Calculated properties

According to DFT (r2SCAN), an In vacancy with added 2 H near the interface of amorphous HfO2 on amorphous In2O3 (0.8 Å into the amorphous In2O3 from interface 1) (remark: one site in one model; this method missed its lab check) has an oxygen-hydrogen bond length, charge state +3 of 0.974 angstrom, a harmonic ν(O-H) at charge state +3 of 3539 cm-1, an anharmonic ν(O-H), q = +3 of 3297 cm-1, a harmonic O-D bond-stretching wavenumber, charge state q = +3 of 2577 cm-1 and an anharmonically corrected O-D stretch wavenumber for charge state +3 of 2449 cm-1.

According to DFT (r2SCAN), N_O + H near the interface of amorphous Al2O3 on amorphous InGaZnO4 (d_int = 6.5 Å (in a-InGaZnO4, from interface #1)) (remark: one site in one model; the passivant doesn't stay bonded at the defect; its depth differs with its charge; this method missed its lab check) has an oxygen-hydrogen bond length, charge state +6 of 0.974 angstrom, a harmonic ν(O-H) at charge state +6 of 3618 cm-1, an anharmonic ν(O-H), q = +6 of 3429 cm-1, a harmonic O-D bond-stretching wavenumber, charge state q = +6 of 2634 cm-1 and an anharmonically corrected O-D stretch wavenumber for charge state +6 of 2533 cm-1.